Relaxed structures from a DFT study of SiH2Cl adsorbed on Co/Si-terminated CoSi(100) precovered with 13.7 Si per nm²

They can include metastable forms and reference structures, such as a clean host or a free molecule. Learned potentials proposed many of the starting structures, and made any amorphous part.

A slab (ClCo48H2Si65), relaxed in rev-vdW-DF2 with the first 48 atoms held:
116
Lattice="12.4992 0 0 -3.1248 9.3744 0 0 0 27.5" pbc="T T F"
Co 0 2.219 6
Co 6.25 2.219 6
Co 3.125 5.344 6
Co 9.374 5.344 6
Co 0 8.469 6
Co 6.25 8.469 6
Si 0.983 0 6.055
Si 7.232 0 6.055
Si 4.107 3.125 6.055
Si 10.357 3.125 6.055
Si 0.983 6.25 6.055
Si 7.232 6.25 6.055
Si 4.687 0.58 6.874
Si 10.937 0.58 6.874
Co 2.468 1.562 6.929
Co 8.718 1.562 6.929
Si 1.562 3.704 6.874
Si 7.812 3.704 6.874
Co -0.657 4.687 6.929
Co 5.593 4.687 6.929
Si -1.562 6.829 6.874
Si 4.687 6.829 6.874
Co 2.468 7.812 6.929
Co 8.718 7.812 6.929
Co 4.687 2.468 8.21
Co 10.937 2.468 8.21
Co 1.562 5.593 8.21
Co 7.812 5.593 8.21
Co -1.562 8.718 8.21
Co 4.687 8.718 8.21
Si 0.58 1.562 8.264
Si 6.829 1.562 8.264
Si 3.704 4.687 8.264
Si 9.954 4.687 8.264
Si 0.58 7.812 8.264
Si 6.829 7.812 8.264
Co 5.344 0 9.138
Co 11.594 0 9.138
Si 3.125 0.983 9.084
Si 9.374 0.983 9.084
Co 2.219 3.125 9.138
Co 8.469 3.125 9.138
Si 0 4.107 9.084
Si 6.25 4.107 9.084
Co -0.906 6.25 9.138
Co 5.344 6.25 9.138
Si 3.125 7.232 9.084
Si 9.374 7.232 9.084
Co 0.013 2.221 10.407
Co 6.262 2.213 10.411
Co 3.118 5.334 10.432
Co 9.386 5.337 10.421
Co -0.006 8.461 10.43
Co 6.242 8.461 10.431
Si 0.984 0.014 10.51
Si 7.236 0.009 10.512
Si 4.118 3.119 10.473
Si 10.364 3.134 10.487
Si 0.978 6.241 10.488
Si 7.237 6.248 10.467
Si 4.694 0.585 11.268
Si 10.94 0.589 11.268
Si 1.556 3.688 11.3
Si 7.807 3.684 11.295
Co 5.61 4.699 11.319
Si 4.679 6.844 11.303
Si -1.573 6.854 11.296
Co 2.489 7.801 11.309
Co 8.733 7.802 11.309
Co 2.453 1.575 11.365
Co 8.692 1.576 11.385
Co -0.648 4.702 11.35
Co 4.725 2.465 12.609
Co 10.967 2.464 12.599
Co 7.838 5.516 12.614
Si 3.743 4.616 12.665
Co 1.532 5.502 12.658
Si 0.607 7.762 12.734
Si 6.835 7.764 12.736
Co 4.714 8.748 12.735
Co -1.535 8.769 12.726
Si 9.997 4.642 12.761
Si 0.604 1.607 12.867
Si 6.844 1.588 12.866
Co 2.218 9.276 13.446
Co 8.471 9.268 13.427
Si 3.239 0.914 13.457
Si 9.487 0.921 13.469
Si 6.213 4.075 13.513
Co -0.96 6.295 13.501
Co 5.278 6.252 13.539
Si 9.329 7.136 13.462
Si 3.08 7.179 13.462
Si -0.017 4.071 13.588
Co 2.292 3.096 13.698
Co 8.444 3.12 13.727
Si 2.785 5.23 14.838
Si 8.362 5.229 14.917
Si -0.861 7.909 15.14
Si 0.455 0.107 15.211
Si 5.436 7.801 15.23
Si 3.576 9.326 15.247
Si 7.378 9.264 15.516
Si 9.69 2.17 15.643
Si 3.519 2.294 15.575
Si -1.855 5.748 15.621
Si 1.121 9.313 15.556
Si 7.375 2.216 15.661
Si 1.191 2.345 15.708
Si 6.078 5.529 15.686
Si -0.872 3.581 15.786
Si 5.45 3.401 16.467
Si 5.319 3.209 18.803
Cl 5.254 1.196 19.333
H 4.087 3.858 19.337
H 6.523 3.81 19.449

A slab (ClCo48H2Si65), relaxed in rev-vdW-DF2 with the first 48 atoms held:
116
Lattice="12.4992 0 0 -3.1248 9.3744 0 0 0 27.5" pbc="T T F"
Co 0 2.219 6
Co 6.25 2.219 6
Co 3.125 5.344 6
Co 9.374 5.344 6
Co 0 8.469 6
Co 6.25 8.469 6
Si 0.983 0 6.055
Si 7.232 0 6.055
Si 4.107 3.125 6.055
Si 10.357 3.125 6.055
Si 0.983 6.25 6.055
Si 7.232 6.25 6.055
Si 4.687 0.58 6.874
Si 10.937 0.58 6.874
Co 2.468 1.562 6.929
Co 8.718 1.562 6.929
Si 1.562 3.704 6.874
Si 7.812 3.704 6.874
Co -0.657 4.687 6.929
Co 5.593 4.687 6.929
Si -1.562 6.829 6.874
Si 4.687 6.829 6.874
Co 2.468 7.812 6.929
Co 8.718 7.812 6.929
Co 4.687 2.468 8.21
Co 10.937 2.468 8.21
Co 1.562 5.593 8.21
Co 7.812 5.593 8.21
Co -1.562 8.718 8.21
Co 4.687 8.718 8.21
Si 0.58 1.562 8.264
Si 6.829 1.562 8.264
Si 3.704 4.687 8.264
Si 9.954 4.687 8.264
Si 0.58 7.812 8.264
Si 6.829 7.812 8.264
Co 5.344 0 9.138
Co 11.594 0 9.138
Si 3.125 0.983 9.084
Si 9.374 0.983 9.084
Co 2.219 3.125 9.138
Co 8.469 3.125 9.138
Si 0 4.107 9.084
Si 6.25 4.107 9.084
Co -0.906 6.25 9.138
Co 5.344 6.25 9.138
Si 3.125 7.232 9.084
Si 9.374 7.232 9.084
Co 0.013 2.221 10.407
Co 6.262 2.213 10.411
Co 3.118 5.334 10.432
Co 9.386 5.337 10.421
Co -0.006 8.461 10.431
Co 6.242 8.46 10.431
Si 0.984 0.014 10.51
Si 7.236 0.009 10.511
Si 4.118 3.119 10.473
Si 10.364 3.134 10.487
Si 0.978 6.241 10.488
Si 7.237 6.248 10.467
Si 4.694 0.584 11.269
Si 10.94 0.589 11.268
Si 1.556 3.688 11.3
Si 7.807 3.684 11.295
Co 5.61 4.699 11.318
Si 4.679 6.844 11.303
Si -1.573 6.855 11.296
Co 2.489 7.801 11.31
Co 8.733 7.802 11.309
Co 2.452 1.575 11.366
Co 8.692 1.576 11.385
Co -0.648 4.702 11.35
Co 4.724 2.464 12.607
Co 10.967 2.464 12.599
Co 7.838 5.516 12.614
Si 3.743 4.615 12.665
Co 1.532 5.502 12.658
Si 0.607 7.761 12.734
Si 6.835 7.764 12.737
Co 4.714 8.748 12.735
Co -1.534 8.77 12.726
Si 9.997 4.643 12.76
Si 0.604 1.607 12.867
Si 6.843 1.588 12.864
Co 2.217 9.274 13.449
Co 8.471 9.268 13.426
Si 3.24 0.914 13.46
Si 9.487 0.922 13.469
Si 6.212 4.074 13.512
Co -0.961 6.295 13.501
Co 5.278 6.251 13.538
Si 9.329 7.136 13.461
Si 3.081 7.178 13.462
Si -0.018 4.071 13.588
Co 2.292 3.095 13.7
Co 8.444 3.121 13.723
Si 2.784 5.229 14.838
Si 8.361 5.228 14.918
Si -0.861 7.911 15.138
Si 0.452 0.105 15.212
Si 5.44 7.793 15.234
Si 3.587 9.326 15.237
Si 7.379 9.262 15.515
Si 9.687 2.167 15.646
Si 3.512 2.292 15.581
Si -1.858 5.75 15.622
Si 1.123 9.313 15.56
Si 7.374 2.219 15.652
Si 1.184 2.346 15.706
Si 6.08 5.524 15.687
Si -0.877 3.582 15.785
Si 5.446 3.396 16.462
Si 5.439 3.202 18.801
H 5.347 1.79 19.272
H 4.36 4.016 19.431
Cl 7.267 3.969 19.443

A slab (ClCo48H2Si65), relaxed in rev-vdW-DF2 with the first 48 atoms held:
116
Lattice="12.4992 0 0 -3.1248 9.3744 0 0 0 27.5" pbc="T T F"
Co 0 2.219 6
Co 6.25 2.219 6
Co 3.125 5.344 6
Co 9.374 5.344 6
Co 0 8.469 6
Co 6.25 8.469 6
Si 0.983 0 6.055
Si 7.232 0 6.055
Si 4.107 3.125 6.055
Si 10.357 3.125 6.055
Si 0.983 6.25 6.055
Si 7.232 6.25 6.055
Si 4.687 0.58 6.874
Si 10.937 0.58 6.874
Co 2.468 1.562 6.929
Co 8.718 1.562 6.929
Si 1.562 3.704 6.874
Si 7.812 3.704 6.874
Co -0.657 4.687 6.929
Co 5.593 4.687 6.929
Si -1.562 6.829 6.874
Si 4.687 6.829 6.874
Co 2.468 7.812 6.929
Co 8.718 7.812 6.929
Co 4.687 2.468 8.21
Co 10.937 2.468 8.21
Co 1.562 5.593 8.21
Co 7.812 5.593 8.21
Co -1.562 8.718 8.21
Co 4.687 8.718 8.21
Si 0.58 1.562 8.264
Si 6.829 1.562 8.264
Si 3.704 4.687 8.264
Si 9.954 4.687 8.264
Si 0.58 7.812 8.264
Si 6.829 7.812 8.264
Co 5.344 0 9.138
Co 11.594 0 9.138
Si 3.125 0.983 9.084
Si 9.374 0.983 9.084
Co 2.219 3.125 9.138
Co 8.469 3.125 9.138
Si 0 4.107 9.084
Si 6.25 4.107 9.084
Co -0.906 6.25 9.138
Co 5.344 6.25 9.138
Si 3.125 7.232 9.084
Si 9.374 7.232 9.084
Co 0.013 2.221 10.407
Co 6.262 2.213 10.411
Co 3.118 5.334 10.432
Co 9.386 5.337 10.421
Co -0.006 8.461 10.431
Co 6.242 8.461 10.431
Si 0.984 0.014 10.51
Si 7.236 0.009 10.511
Si 4.118 3.119 10.473
Si 10.364 3.134 10.486
Si 0.978 6.241 10.488
Si 7.237 6.248 10.467
Si 4.694 0.584 11.269
Si 10.94 0.589 11.268
Si 1.556 3.688 11.3
Si 7.807 3.684 11.295
Co 5.61 4.699 11.318
Si 4.679 6.844 11.303
Si -1.573 6.855 11.296
Co 2.489 7.802 11.31
Co 8.733 7.802 11.309
Co 2.452 1.575 11.366
Co 8.692 1.576 11.385
Co -0.648 4.702 11.35
Co 4.724 2.464 12.607
Co 10.967 2.464 12.599
Co 7.838 5.516 12.614
Si 3.743 4.615 12.665
Co 1.532 5.502 12.658
Si 0.607 7.761 12.734
Si 6.835 7.764 12.736
Co 4.713 8.748 12.735
Co -1.534 8.77 12.726
Si 9.997 4.643 12.76
Si 0.604 1.607 12.867
Si 6.843 1.588 12.864
Co 2.217 9.275 13.449
Co 8.471 9.268 13.426
Si 3.24 0.914 13.46
Si 9.487 0.922 13.469
Si 6.212 4.074 13.512
Co -0.961 6.295 13.501
Co 5.278 6.251 13.538
Si 9.329 7.136 13.461
Si 3.08 7.178 13.462
Si -0.018 4.071 13.588
Co 2.292 3.095 13.7
Co 8.444 3.121 13.723
Si 2.785 5.229 14.838
Si 8.361 5.228 14.918
Si -0.861 7.911 15.138
Si 0.453 0.106 15.212
Si 5.44 7.794 15.234
Si 3.587 9.327 15.238
Si 7.379 9.262 15.515
Si 9.687 2.167 15.646
Si 3.512 2.292 15.582
Si -1.858 5.75 15.623
Si 1.123 9.313 15.56
Si 7.374 2.219 15.652
Si 1.184 2.346 15.706
Si 6.08 5.524 15.686
Si -0.877 3.582 15.785
Si 5.446 3.397 16.462
Si 5.442 3.22 18.802
H 5.359 1.811 19.286
H 4.357 4.032 19.426
Cl 7.266 4.003 19.435

A slab (ClCo48H2Si65), relaxed in rev-vdW-DF2 with the first 48 atoms held:
116
Lattice="12.4992 0 0 -3.1248 9.3744 0 0 0 27.5" pbc="T T F"
Co 0 2.219 6
Co 6.25 2.219 6
Co 3.125 5.344 6
Co 9.374 5.344 6
Co 0 8.469 6
Co 6.25 8.469 6
Si 0.983 0 6.055
Si 7.232 0 6.055
Si 4.107 3.125 6.055
Si 10.357 3.125 6.055
Si 0.983 6.25 6.055
Si 7.232 6.25 6.055
Si 4.687 0.58 6.874
Si 10.937 0.58 6.874
Co 2.468 1.562 6.929
Co 8.718 1.562 6.929
Si 1.562 3.704 6.874
Si 7.812 3.704 6.874
Co -0.657 4.687 6.929
Co 5.593 4.687 6.929
Si -1.562 6.829 6.874
Si 4.687 6.829 6.874
Co 2.468 7.812 6.929
Co 8.718 7.812 6.929
Co 4.687 2.468 8.21
Co 10.937 2.468 8.21
Co 1.562 5.593 8.21
Co 7.812 5.593 8.21
Co -1.562 8.718 8.21
Co 4.687 8.718 8.21
Si 0.58 1.562 8.264
Si 6.829 1.562 8.264
Si 3.704 4.687 8.264
Si 9.954 4.687 8.264
Si 0.58 7.812 8.264
Si 6.829 7.812 8.264
Co 5.344 0 9.138
Co 11.594 0 9.138
Si 3.125 0.983 9.084
Si 9.374 0.983 9.084
Co 2.219 3.125 9.138
Co 8.469 3.125 9.138
Si 0 4.107 9.084
Si 6.25 4.107 9.084
Co -0.906 6.25 9.138
Co 5.344 6.25 9.138
Si 3.125 7.232 9.084
Si 9.374 7.232 9.084
Co 0.013 2.221 10.407
Co 6.262 2.213 10.411
Co 3.118 5.334 10.431
Co 9.386 5.337 10.421
Co -0.006 8.461 10.43
Co 6.242 8.461 10.431
Si 0.984 0.014 10.51
Si 7.236 0.009 10.511
Si 4.117 3.119 10.474
Si 10.364 3.134 10.487
Si 0.978 6.241 10.488
Si 7.237 6.248 10.467
Si 4.694 0.585 11.269
Si 10.94 0.589 11.268
Si 1.556 3.688 11.3
Si 7.807 3.684 11.295
Co 5.61 4.699 11.319
Si 4.68 6.844 11.302
Si -1.572 6.854 11.296
Co 2.489 7.802 11.31
Co 8.733 7.802 11.309
Co 2.452 1.575 11.365
Co 8.692 1.576 11.385
Co -0.648 4.702 11.35
Co 4.723 2.465 12.61
Co 10.966 2.463 12.599
Co 7.838 5.515 12.614
Si 3.743 4.618 12.664
Co 1.532 5.503 12.656
Si 0.607 7.762 12.734
Si 6.835 7.763 12.736
Co 4.714 8.748 12.735
Co -1.534 8.769 12.726
Si 9.997 4.642 12.761
Si 0.604 1.608 12.868
Si 6.843 1.589 12.864
Co 2.219 9.275 13.449
Co 8.471 9.268 13.425
Si 3.239 0.913 13.458
Si 9.487 0.92 13.468
Si 6.213 4.074 13.514
Co -0.96 6.295 13.501
Co 5.278 6.252 13.538
Si 9.329 7.136 13.462
Si 3.081 7.178 13.462
Si -0.017 4.071 13.588
Co 2.29 3.1 13.694
Co 8.444 3.119 13.728
Si 2.783 5.229 14.839
Si 8.362 5.229 14.917
Si -0.86 7.91 15.14
Si 0.456 0.107 15.208
Si 5.439 7.796 15.233
Si 3.583 9.326 15.242
Si 7.38 9.263 15.515
Si 9.695 2.171 15.639
Si 3.521 2.3 15.562
Si -1.854 5.748 15.621
Si 1.122 9.316 15.559
Si 7.379 2.215 15.665
Si 1.193 2.345 15.708
Si 6.077 5.524 15.686
Si -0.867 3.582 15.79
Si 5.452 3.396 16.465
Si 5.181 3.193 18.789
H 5.011 1.776 19.224
Cl 3.443 4.223 19.288
H 6.313 3.818 19.533

A slab (ClCo48H2Si65), relaxed in rev-vdW-DF2 with the first 48 atoms held:
116
Lattice="12.4992 0 0 -3.1248 9.3744 0 0 0 27.5" pbc="T T F"
Co 0 2.219 6
Co 6.25 2.219 6
Co 3.125 5.344 6
Co 9.374 5.344 6
Co 0 8.469 6
Co 6.25 8.469 6
Si 0.983 0 6.055
Si 7.232 0 6.055
Si 4.107 3.125 6.055
Si 10.357 3.125 6.055
Si 0.983 6.25 6.055
Si 7.232 6.25 6.055
Si 4.687 0.58 6.874
Si 10.937 0.58 6.874
Co 2.468 1.562 6.929
Co 8.718 1.562 6.929
Si 1.562 3.704 6.874
Si 7.812 3.704 6.874
Co -0.657 4.687 6.929
Co 5.593 4.687 6.929
Si -1.562 6.829 6.874
Si 4.687 6.829 6.874
Co 2.468 7.812 6.929
Co 8.718 7.812 6.929
Co 4.687 2.468 8.21
Co 10.937 2.468 8.21
Co 1.562 5.593 8.21
Co 7.812 5.593 8.21
Co -1.562 8.718 8.21
Co 4.687 8.718 8.21
Si 0.58 1.562 8.264
Si 6.829 1.562 8.264
Si 3.704 4.687 8.264
Si 9.954 4.687 8.264
Si 0.58 7.812 8.264
Si 6.829 7.812 8.264
Co 5.344 0 9.138
Co 11.594 0 9.138
Si 3.125 0.983 9.084
Si 9.374 0.983 9.084
Co 2.219 3.125 9.138
Co 8.469 3.125 9.138
Si 0 4.107 9.084
Si 6.25 4.107 9.084
Co -0.906 6.25 9.138
Co 5.344 6.25 9.138
Si 3.125 7.232 9.084
Si 9.374 7.232 9.084
Co 0.006 2.216 10.411
Co 6.266 2.217 10.409
Co 3.126 5.335 10.437
Co 9.376 5.335 10.428
Co -0.006 8.468 10.431
Co 6.241 8.457 10.427
Si 0.985 0.009 10.509
Si 7.236 0.013 10.508
Si 4.119 3.122 10.479
Si 10.362 3.128 10.48
Si 7.233 6.238 10.478
Si 0.982 6.253 10.476
Si 4.693 0.588 11.27
Si 10.938 0.59 11.264
Si 1.549 3.689 11.297
Si 7.808 3.678 11.3
Co -0.65 4.703 11.319
Si -1.572 6.848 11.297
Si 4.681 6.844 11.298
Co 2.486 7.812 11.308
Co 8.738 7.794 11.308
Co 2.443 1.575 11.377
Co 8.701 1.575 11.378
Co 5.61 4.693 11.352
Co 4.72 2.453 12.607
Co 10.972 2.488 12.609
Co 1.532 5.523 12.624
Co 7.826 5.487 12.647
Si 3.738 4.614 12.681
Si 0.602 7.767 12.741
Si 6.843 7.754 12.71
Co -1.536 8.749 12.732
Co 4.716 8.742 12.721
Si 0.583 1.591 12.842
Si 10.005 4.635 12.754
Si 6.86 1.582 12.878
Co 8.46 9.268 13.414
Si 3.226 0.919 13.464
Si 9.491 0.921 13.461
Co -0.934 6.247 13.494
Co 5.294 6.286 13.548
Si 9.33 7.139 13.472
Si 3.079 7.197 13.462
Co 2.21 9.285 13.456
Si 6.214 4.05 13.576
Si -0.022 4.093 13.552
Co 2.22 3.107 13.685
Co 8.498 3.099 13.727
Si 2.783 5.255 14.821
Si 8.431 5.237 14.926
Si 5.421 7.905 15.147
Si 0.458 0.054 15.19
Si -0.876 7.822 15.201
Si 3.529 9.356 15.286
Si 7.38 9.305 15.524
Si 3.395 2.242 15.631
Si 9.737 2.228 15.613
Si 1.066 2.362 15.602
Si -1.728 5.61 15.572
Si 1.091 9.285 15.551
Si 7.428 2.195 15.698
Si 6.16 5.68 15.748
Si 5.438 3.475 15.855
Si -0.9 3.52 16.375
Si -0.929 3.329 18.713
Cl 11.892 1.334 19.224
H 10.249 3.738 19.274
H 0.155 4.133 19.348
